Hf-site Y next to Zr-site La in ZrHfO₄ (space group Pc) (ordered phase of the alloy, minimum-energy defect configuration at each q) was studied in DFT-r2SCAN (remark: not checked against measurements), where its lowest eigenvalue of the elastic dipole tensor in charge state 0 (positive for lattice expansion) equals 23.2 eV, its middle principal value of the elastic dipole tensor P_ij at q = 0 (positive = expands the crystal) equals 27.7 eV and its elastic dipole tensor, max. principal value (q = 0, > 0 for expansion) equals 33.2 eV.
The reaction Si-O + NH3 → Si-NH2 + H-O of one molecule with one Si-O bond in Zn₂SiO₄ (amorphous) (breaking one 1.65 Å bond picked to give a low-energy product, where the target Si has 4 bonds to O and the outgoing O has 1 to Si and 2 to Zn, the breaking one meeting the others at 119° and 123°) was studied in PBE0-D3(BJ) on r2SCAN+rVV10 geometries (remark: the same calculation in r2SCAN+rVV10 missed its lab check on reaction energies; a learned potential made the glass; other bonds change too; the search is unsure in glasses with a metal), where its product-state energy with the free molecule plus empty glass as the zero of energy (negative = more stable) equals -0.32 eV.
Ti-site Y next to O-site F in anatase TiO₂ (space group I4₁/amd) (charge +1, spin 1/2, about C2v symmetry, nucleus: O with 2 Ti at 2.13 to 2.14 Å and 1 Y at 2.33 Å, with the most spin) was studied in PBEsol on HSE06 geometries (remark: a lower, rearranged state exists), where its ¹⁷O isotropic hyperfine coupling constant equals -26.4 MHz, its axial component of the ¹⁷O hyperfine tensor, (A∥ − A_iso)/2 equals -103 MHz, its e²qQ/h for ¹⁷O equals -10.9 MHz and its Voronoi spin population of the atom equals 0.715 electrons.
Within DFT-HSE06, Ga-site Au in zinc-blende GaP (lowest formation energy configuration for each q) (remark: not checked against measurements) is found to have a principal value of the isotropic elastic dipole tensor, P, for q = -2 and E_F = E_VBM (positive = expansive) of 1.9 eV.
Within rev-vdW-DF2, Al(CH₃)₂Cl(ads) on (Al,Co)-terminated CoAl(110) with CH₃(ads) already present at 6.6 nm⁻² (A = 0.91 nm²) (remark: the layer rearranges into a higher form than its reference, and a lower one may exist; an adsorbed state may be short-lived) is found to have a nearest-neighbour Al_ads–Co_surf distance of 2.49 Å, a shortest bond from adsorbate Al to surface Al of 3.13 Å, a nearest-neighbour Cl_ads–Al_surf distance of 2.59 Å, a length of the longest Al-C bond within the adsorbed species of 2.01 Å and an intramolecular Al–Cl bond length of the adsorbed species of 2.39 Å.
Within LAK ΔSCF on r2SCAN geometries, a Mo atom (bonded to 1 C at 2.18 Å, 1 O at 2.47 Å and 6 Mo at 2.54 to 3.19 Å; bonded to the added C; in the electrode's outer plane) at interstitial C (in the electrode's outer plane) in a stack of amorphous Al2O3 between Mo(110) electrodes with 6.2 more O per nm² (remark: atoms' shifts narrowly missed their lab check; one small model of the interface; the stack has a lower, rebuilt form; includes a wider rearrangement of the stack) is found to have a Mo 3d5/2 BE (vs. E_F, calibrated to one measured line) of 228.07 eV and a Mo 3d binding energy shift with respect to the average peak position within the electrode without the defect of -0.05 eV.
F interstitial migration in Au (space group Fm-3m) (rate-limiting transition state for 3D diffusion, F adjacent to 7 Au) was studied in DFT-r2SCAN, where its partial charge on fluorine from Bader analysis equals -0.69 e and its Bader atomic volume of fluorine equals 9.1 Å³.
the gas-phase reaction AlMeF2 → AlMeF + F was studied in a collision-limit estimate on ωB97M-V//PBE0-D3(BJ) (remark: not checked against measurements), where its log10(k∞,max/s⁻¹) at 200 °C equals -56.0, its log10(k∞,max/s⁻¹) at 300 °C equals -43.2 and its log10(k∞,max/s⁻¹) at 400 °C equals -34.3.
the gas-phase abstraction TiCpCl3 + GeH3 → TiCpCl2 + GeH3Cl was studied in PBE0-D3(BJ)//ωB97X-D3(BJ) (remark: the same calculation in ωB97M-V missed its lab check on activation energies), where its doublet TS enthalpy relative to isolated reactants (T = 298 K) equals -9.1 kJ mol⁻¹.
The reaction In-O + H2 → In-H + H-O of one molecule with one In-O bond in InGaZnO₄ (amorphous) (mean from a sample of 3 typical bonds) was studied in r2SCAN on r2SCAN+rVV10 geometries (remark: the same calculation in r2SCAN+rVV10 missed its lab check on reaction energies; a learned potential made the glass; the search is unsure in glasses with a metal; reducing the cations instead may be far more favourable), where its product-state energy with the free molecule plus empty glass as the zero of energy (negative = more stable) equals 1.32 eV.
the formation of NH₂NH* and H* from N₂H₄* on the Ir(211) slab with EtCp preadsorbed at a surface density of 1.6 nm⁻² (A = 1.82 nm²) was studied in RPBE//rev-vdW-DF2, where its transition-state energy relative to the adsorbed reactant equals 0.68 eV and its reverse barrier height, E_b,rev, from products at infinite separation on the surface equals 1.38 eV.
a free-standing (101) film of 8 cation layers cut from polar orthorhombic (Pca21) ZrO2 (polar axis c, with 1 H2O taken up on each face and 1 × (H⁺ taken off on the positive face and H⁺ added on the negative face) per 37 Å² cell) was studied in one-shot HSE06 on r2SCAN+rVV10 orbitals and geometries (remark: not checked against measurements; the bare film is only metastable), where its change in total energy per cell when the adsorbate-free film takes up H₂O (negative if stabilizing) equals -4.396 eV.
An ordered monolayer of the amine C18H39N (R-NH2 → RNH2*, R = octadecyl) on bare Cu(110) substrate (4.46 molecules/nm², 2 per cell) was studied in optB88-vdW on rev-vdW-DF2 geometries (remark: this kind of calculation missed its lab check; such changes were mostly too negative; noisy by about 0.05 eV; a thicker slab binds a little more weakly), where its work function shift ΔΦ on coating equals -2.53 eV.
Within harmonic transition-state theory on RPBE//rev-vdW-DF2, the reaction Ru(CH2CHCH2)2(cod)* → Ru(CH2CHCH2)(CH2CCH2)(cod)* + H* on Ru(0001) precovered with 7.5 CO per nm² (1.59 nm² cell, cod: 1,5-cyclooctadiene) (remark: any barrier to entering the layer is left out; may be too fast, as any rise to the separated fragments isn't counted) is found to have a log10 of the reactive uptake coefficient at 300 °C, excluding site blocking by the layer of -21.9.
Within DFT-PBEsol, manganese diffusion along the CSL heterointerface of Cu(111) and N-terminated TaN(0001) in the WC structure (commensurate 4:3 interface supercell, rotated 30°, TaN strained -0.6%/-0.6%) (remark: the same calculation in r2SCAN missed its lab check; an idealized interface) is found to have a diffusion barrier of the Mn_CuV_Cu pair along [-101] of 0.96 eV and a diffusion barrier of the Mn_CuV_Cu pair along [1-21] of 0.96 eV.
The band of the bend of OH bonded to two Al (2 modes per cell) at the reacting site after the step O-H* + O-SiMe2(NMe2)* → (O)2SiMe2* + HNMe2 (earlier: SiMe2(NMe2)2 binds at O-H and loses NMe2 as HNMe2) on hydroxylated α-Al2O3(0001), with 15.3 bridging OH per nm² (1.4 nm² cell) was studied in DFT-PBEsol (remark: not checked against measurements; the product may have lower forms; less sure, as it couples to atoms that were held; rough, from few k-points), where its in-plane IR intensity per cell (x + y) equals 620 km/mol.